Calculations on ordered Zn₈GaSe₁.₅S₃Te₄.₅ in Cm, #8 (dopants far apart) with r²SCAN (remark: doubtful: it includes the strain energy of another functional's geometry) yield an E_int of the pair (< 0 for attraction) of -0.671 eV.
Calculations on ordered Hg₄.₅Zn₄.₅PS₈ in Cm, #8 (dopants close together) with r2SCAN+SOC (remark: doubtful: it includes the strain energy of another functional's geometry) yield an E_int of the pair (< 0 for attraction) of 0.299 eV.
Calculations on AgCu₇PbN₃ in Cm, #8 (dopants far apart) with GGA-PBEsol (remark: doubtful: the cells may differ in a second way, such as a distortion that only some of them made, so their differences needn't come from the stated change) yield an E_int of the pair (< 0 for attraction) of -0.643 eV.
With LDA, we obtain for BiSi₁₅ in P1, #1 (dopants far apart) an E_int of the pair (< 0 for attraction) of 0.134 eV.
With r²SCAN, we obtain for B₁₁SiAs₂ in C2/m, #12 (dopants close together) (remark: doubtful: the cell, or its vacuum, may be too small for this result) an E_int of the pair (< 0 for attraction) of 0.734 eV.
Calculations on Si₇Sb in R3m, #160 (dopants close together) with GGA-PBEsol (remark: doubtful) yield an E_int of the pair (< 0 for attraction) of 0.245 eV.
Calculations on HfNb₈N₉ in Imm2, #44 (dopants close together) with GGA-PBEsol yield an E_int of the pair (< 0 for attraction) of 0.063 eV.
Calculations on Ca8SCl15 in Cm (middle pair) with LDA (remark: doubtful: it includes the strain energy of another functional's geometry) yield an E_int of the pair (< 0 for attraction) of -3.427 eV.
With LDA, we obtain for ordered Ga₃Al₆P₁.₅As₆.₅Si in P3, #143 (dopants far apart) an E_int of the pair (< 0 for attraction) of -0.145 eV.
Calculations on Pb7SbS8 in Cm (close pair) with GGA-PBEsol (remark: doubtful) yield an E_int of the pair (< 0 for attraction) of 0.041 eV.
With SevenNet-l3i5 (machine-learned potential), we obtain for Ga8SbAs7 in Fmm2 (close pair) an E_int of the pair (< 0 for attraction) of -0.023 eV.
Calculations on Li4Pt4ZnGa7 in Fd-3m (far pair) with SevenNet-0 (machine-learned potential) yield an E_int of the pair (< 0 for attraction) of 0.035 eV.